Task: estimate the DFT (r2SCAN) result for the (010) face of MnCoS3 (P21/m) (8.2 Å film).
Answer: net magnetization 1.0 μ_B/atom

Q: What does rev-vdW-DF2 give for a 2D slab of Sb2SeTe2 (P-1) (1 layer)?
A: The E_form is -0.1 eV per atom.

Q: What does DFT (r2SCAN) give for the (11-20) face of Cd2RaP2 (P-3m1) (11.0 Å film)?
A: The calculated min. direct gap is 0.809 eV.

Task: estimate the DFT (r2SCAN) result for the (110) face of RhVSb (F-43m) (4.2 Å film) (remark: doubtful).
Answer: work function Φ 4.5 eV